DFT results

a rutile cell of 16 TiO2 formula units with 1 Ti replaced with Lu and 1 H inserted interstitially (most stable configuration found, cell and ions fully relaxed, P1 symmetry, ideal rutile axes (a ≤ b)) was studied in GGA-PBEsol (remark: the same calculation in r2SCAN+rVV10 missed its lab check; the rutile cell can't hold a distortion that may lower it; the cell is polar, so this may be a frozen ferroelectric's response; undoped rutile TiO2 comes out much too soft), where its soft-mode wavenumber along a equals 49 cm-1, its soft TO mode frequency for E ∥ b equals 56 cm-1, its frequency of the c-polarised soft phonon equals 62 cm-1, its fraction of the a-axis ionic permittivity due to the soft mode equals 0.13, its soft-mode fraction of the ionic dielectric tensor component ε_ion,bb equals 0.20 and its fractional soft-mode contribution to ε_ion along c equals 0.15.

Within r2SCAN+rVV10, perovskite (BaZrO3)_8 containing 1 Ba-site La and 1 O-site N (stress-free C2 cell, most stable ordering found, pseudocubic frame with a ≤ b ≤ c) (remark: this method missed its lab check; functionals disagree on whether it's polar) is found to have a soft-mode wavenumber along a of 30 cm-1, a soft TO mode frequency for E ∥ b of 30 cm-1, a frequency of the c-polarised soft phonon of 51 cm-1, a fraction of the a-axis ionic permittivity due to the soft mode of 0.25, a soft-mode fraction of the ionic dielectric tensor component ε_ion,bb of 0.25 and a fractional soft-mode contribution to ε_ion along c of 0.17.

Within r2SCAN+rVV10, 16-formula-unit rock-salt MgO supercell with 2 Zr_Mg and 4 Li_Mg (lowest-energy configuration found, zero stress, space group C2/m, pseudocubic axes with a ≤ b ≤ c) (remark: this method missed its lab check) is found to have a soft-mode wavenumber along a of 253 cm-1, a soft TO mode frequency for E ∥ b of 257 cm-1, a frequency of the c-polarised soft phonon of 257 cm-1, a fraction of the a-axis ionic permittivity due to the soft mode of 0.18, a soft-mode fraction of the ionic dielectric tensor component ε_ion,bb of 0.12 and a fractional soft-mode contribution to ε_ion along c of 0.12.

an anatase-phase TiO2/HfO2 superlattice with (100) interfaces (2 and 1 cation planes in turn, stress-free, space group Imma, the ideal anatase cell's axes) was studied in r2SCAN+rVV10 (remark: this method missed its lab check; functionals give different space groups), where its soft-mode wavenumber along a equals 156 cm-1, its soft TO mode frequency for E ∥ b equals 57 cm-1, its frequency of the c-polarised soft phonon equals 295 cm-1, its fraction of the a-axis ionic permittivity due to the soft mode equals 0.15, its soft-mode fraction of the ionic dielectric tensor component ε_ion,bb equals 0.25 and its fractional soft-mode contribution to ε_ion along c equals 0.71.

Within GGA-PBEsol, La/Li-substituted SrZrO3 in the perovskite structure (1 Sr-site La and 1 Sr-site Li per 8 f.u.) (cell relaxed to zero stress, most favorable configuration found, in space group Pm, pseudocubic coordinate system with a ≤ b ≤ c) (remark: the same calculation in r2SCAN+rVV10 missed its lab check; the cell is polar, so this may be a frozen ferroelectric's response) is found to have a soft-mode wavenumber along a of 85 cm-1, a soft TO mode frequency for E ∥ b of 118 cm-1, a frequency of the c-polarised soft phonon of 196 cm-1, a fraction of the a-axis ionic permittivity due to the soft mode of 0.25, a soft-mode fraction of the ionic dielectric tensor component ε_ion,bb of 0.11 and a fractional soft-mode contribution to ε_ion along c of 0.11.

Ba-doped Sr4Ti3O10 (Ruddlesden-Popper phase, 1 Sr replaced per 2 formula units) (stress-free, space group Amm2, the ideal Ruddlesden-Popper cell's axes a ≤ b) was studied in GGA-PBEsol (remark: the same calculation in r2SCAN+rVV10 missed its lab check), where its soft-mode wavenumber along a equals 27 cm-1, its soft TO mode frequency for E ∥ b equals 27 cm-1, its frequency of the c-polarised soft phonon equals 176 cm-1, its fraction of the a-axis ionic permittivity due to the soft mode equals 0.62, its soft-mode fraction of the ionic dielectric tensor component ε_ion,bb equals 0.62 and its fractional soft-mode contribution to ε_ion along c equals 0.26.

Within r2SCAN+rVV10, perovskite CaTiO3 with 1 K for Ca and 1 Nb for Ti in 8 formula units (one quasi-random cell, stress-free, space group P1, pseudocubic axes a ≤ b ≤ c) (remark: this method missed its lab check; the perovskite cell's tilts and polarity may come from its cation order; the cell is polar, so this may be a frozen ferroelectric's response) is found to have a soft-mode wavenumber along a of 79 cm-1, a soft TO mode frequency for E ∥ b of 79 cm-1, a frequency of the c-polarised soft phonon of 98 cm-1, a fraction of the a-axis ionic permittivity due to the soft mode of 0.14, a soft-mode fraction of the ionic dielectric tensor component ε_ion,bb of 0.33 and a fractional soft-mode contribution to ε_ion along c of 0.11.

anatase TiO2 with 1 Bi for Ti and 1 interstitial H in 16 formula units (lowest arrangement found, stress-free, space group Pm, the ideal anatase cell's axes a ≤ b) was studied in GGA-PBEsol (remark: the same calculation in r2SCAN+rVV10 missed its lab check), where its soft-mode wavenumber along a equals 246 cm-1, its soft TO mode frequency for E ∥ b equals 232 cm-1, its frequency of the c-polarised soft phonon equals 310 cm-1, its fraction of the a-axis ionic permittivity due to the soft mode equals 0.20, its soft-mode fraction of the ionic dielectric tensor component ε_ion,bb equals 0.34 and its fractional soft-mode contribution to ε_ion along c equals 0.10.